| Compound | Symmetry | System | observed | Functional | Remark | Result |
|---|---|---|---|---|---|---|
| Mg6GeO8 | Fm-3m | - | - | BSE on r2SCAN | - | oxygen K-edge XANES linear dichroic signal 0.00 Mb; Bethe-Salpeter exciton binding energy E_b of the first O 1s absorption peak 1.4 eV |
| As1 S2 | P2_1, No. 4 | - | - | a photodiode's simulation (drift-diffusion, with HSE06's gap and AMSET on r2SCAN's bands) | for evenly absorbed light, since the calculation absorbs none | PD bandwidth 8.99 GHz; saturation photocurrent per unit area 2632.5 A/cm² |
| GaSbO4 | Cmmm | - | - | r²SCAN | - | magnetic moment per atom 0.0 μB per atom |
| Sn1 Y1 Zn1 | P6_3/mmc, No. 194 | - | - | r2SCAN+rVV10 | - | E_form -0.7 eV atom⁻¹ |
| Ba2 Bi1 Sn2 | Immm, No. 71 | - | - | r2SCAN+rVV10 | - | E_form -0.8 eV atom⁻¹ |
| Co5 Ni3 | Cmmm, No. 65 | (010) surface | - | r²SCAN | - | specific surface energy 2.6 J/m² |
| orthorhombic WF6 | - | (001) surface | - | r2SCAN+rVV10 | - | specific surface energy 0.1 J/m² |
| Ge1 In2 S1 | I-42d, No. 122 | - | - | r2SCAN with spin-orbit coupling | - | overall single-axis fraction of the VBM spin texture (r2SCAN) 50 %; r2SCAN spin splitting at the conduction band minimum 0.000 meV; linear spin-splitting coefficient at the conduction band minimum (r2SCAN) 0.32 eV Å; relative weight of the Rashba component in the r2SCAN conduction-band-edge spin texture 0.00 %; uniaxial spin fraction at the CB edge (r2SCAN) 50 %; overall uniaxial spin fraction at the conduction band minimum in r²SCAN 50 % |
| Be1 In2 O4 | Pnma, No. 62 | - | - | r²SCAN | - | ρ_calc 6.09 g/cm³; decomposition energy (negative if stable) 53 meV atom⁻¹; E_coh per atom 4.97 eV atom⁻¹ |
| Fe1 Nb3 Se6 | P6_322, No. 182 | - | - | r2SCAN, with independent particles | - | optical constant k of the film at 365 nm 1.66; refractive index n of the film at 365 nm 2.87 |
| Er5Bi2 | Cmcm | - | - | r2SCAN+rVV10 | 4f moments left out; the magnetic order is undecided | largest atomic magnetic moment 0.20 μB; net magnetization 0.01 T; unsigned degree of spin polarisation at E_F 6 %; ferromagnetic stabilization energy relative to the lowest competing magnetic order 0.0 meV per magnetic atom |
| xenotime-type HoAsO4 | - | - | - | r²SCAN | 4f moments left out | magnetic moment per atom 0.0 μB per atom |
| CsAsCl4 | Pbcm | - | - | HSE | - | calculated direct gap E_g^dir 4.29 eV |
| perovskite NdScO3 | - | - | density = 6.122 g/cm³ (perovskite, from unit-cell volume) | PBE0 | - | ρ_calc 6.10 g/cm³; decomposition energy (negative if stable) -31 meV atom⁻¹ |
| Au2 La2 Pd15 | R-3m, No. 166 | - | - | r²SCAN | - | ρ_calc 11.42 g/cm³; decomposition energy (negative if stable) 24 meV atom⁻¹; E_coh per atom 4.39 eV atom⁻¹; total density of states (TDOS) at E_F 1.04 per eV per atom |
| PdPt2Sb2 | R-3m | - | - | r²SCAN | - | shear modulus of elasticity 34 GPa; elastic modulus 93 GPa |
| La2Zr2O7 | Fd-3m | - | thermal conductivity = 1.55 W/(m K) (pyrochlore, approximate, at elevated temperature up to about 800 C) | Boltzmann equation in r2SCAN | - | wave-like tunneling fraction of the lattice thermal conductivity at room temperature from the Boltzmann transport equation with r2SCAN 22.91 %; κ_L anisotropy (max/min) at room temperature from the r²SCAN phonon BTE 1.00; r2SCAN phonon thermal conductivity κ_ph in the direction of poorest heat conduction at room temperature 2.44 W/mK; mean relative phonon linewidth at room temperature (BTE, r2SCAN) 4.51 %; direction-averaged lattice contribution to the thermal conductivity at room temperature from Boltzmann transport theory at the r2SCAN level 2.44 W/mK |
| Ba2ZnWO6 | Fm-3m | temperature: 300 | - | HSE | - | c-axis lattice thermal conductivity at room temperature from the Boltzmann transport equation with HSE06 3.98 W/mK |
| Ti4 V3 | P2_1/m, No. 11 | (11-2) surface | - | r²SCAN | - | specific surface energy 2.1 J/m² |
| Ca1 O4 Sc2 | Pnma, No. 62 | - | - | HSE | - | magnetic moment per atom 0.0 μB per atom |
| Cr1 Ge1 O4 | C2/m, No. 12 | - | - | r2SCAN+U, quasi-harmonic to first order | - | r2SCAN+U mean linear CTE at room temperature 5.5 10⁻⁶/K; linear expansion coefficient α averaged over 300–1000 K using r2SCAN with a Hubbard U correction 7.2 10⁻⁶/K; r2SCAN+U Grüneisen parameter γ at room temperature 1.208; thermal pressure coefficient (∂P/∂T)_V at room temperature (r2SCAN+U) 3.70 MPa/K |
| La3Ga5SnO14 | P321 | - | - | r²SCAN | - | bulk modulus 138 GPa |
| As2 Hg1 O6 | P-31m, No. 162 | - | - | r²SCAN | - | calculated bandgap energy 1.4 eV |
| YMgCd | P-62m | - | - | r²SCAN | - | ρ_calc 4.99 g/cm³; decomposition energy (negative if stable) -17 meV atom⁻¹; E_coh per atom 2.60 eV atom⁻¹; total density of states (TDOS) at E_F 0.80 per eV per atom |
| Cd3 In1 Mg6 | P2_1/m, No. 11 | - | - | r²SCAN | - | magnetic moment per atom 0.0 μB per atom |
| Bi1 O6 Ru1 Ti1 | P312, No. 149 | temperature: 300 | - | GGA-PBEsol | without scattering by spins | largest eigenvalue of the κ_l tensor at room temperature (Peierls–Boltzmann equation, DFT-PBEsol) 3.53 W/mK; directionally averaged isotopically pure lattice thermal conductivity κ_lat at room temperature from the Boltzmann transport equation with the PBEsol functional 3.27 W/mK; a-axis lattice thermal conductivity at room temperature (BTE, PBEsol) 3.53 W/mK; lattice thermal conductivity along the b axis at room temperature from the Boltzmann transport equation with PBEsol 3.53 W/mK; phonon contribution to the thermal conductivity along c at room temperature (Peierls–Boltzmann equation, GGA-PBEsol) 2.73 W/mK |
| Pt3 Ti2 | Cmcm, No. 63 | - | - | r²SCAN | - | v_F (rms) 3.51 10⁵ m/s; plasma frequency ω_p along a 3.01 eV; unscreened plasma frequency along b 3.40 eV; plasma frequency ω_p along c 3.77 eV |
| Ba2ThS4 | Pbam | - | - | r2SCAN+rVV10 | - | largest eigenvalue of κ_lat (r2SCAN, phonon BTE, T = 300 K) 5.01 W/mK |
| As1 Hg1 I6 Rb2 | Fm-3m, No. 225 | - | - | r2SCAN+rVV10 | - | majority-minus-minority spin polarisation of the current 0.00 %; v_F (rms) 7.60 10⁵ m/s; minimum plasma frequency over all directions 2.79 eV; resistivity–mean free path product 50.8 10⁻¹⁶ Ω m²; ρ × λ (best axis) 50.8 10⁻¹⁶ Ω m²; worst-axis ρλ product 50.8 10⁻¹⁶ Ω m² |
| C4 Hf5 Zr1 | C2/m, No. 12 | - | - | r²SCAN | - | relative spread of the superconducting gap Δ_k across the Fermi surface in r2SCAN 56 %; clean-limit coherence length (r2SCAN) 10 nm; λ_L (clean limit, r2SCAN) 107 nm; λ⟨ω²⟩ (r2SCAN) 1142 meV²; logarithmic average phonon frequency ω_log in r2SCAN 14.9 meV |
| Cd4 S1 Se3 | Pmn2_1, No. 31 | - | - | AMSET without the carriers' screening of phonons (r2SCAN's bands fitted to HSE06's, with spin-orbit coupling) | - | μ_e (AMSET, 300 K) 350 cm2/V·s; peak n-type thermoelectric power factor S²σ at room temperature from AMSET 2.4 μW/(cm K²); AMSET-predicted Seebeck coefficient α at room temperature for 10¹⁹ cm⁻³ electron doping -88 μV/K; maximum figure of merit zT under electron doping at room temperature using an assumed lattice thermal conductivity 0.07; AMSET-calculated n-type mobility at room temperature along the axis with the second-highest mobility 342 cm2/V·s; electron POP scattering rate at room temperature (undoped crystal) 34.9 per ps |
| Cu2 Ga1 In1 Te4 | I-4, No. 82 | (102) surface | - | r²SCAN | - | specific surface energy 0.4 J/m² |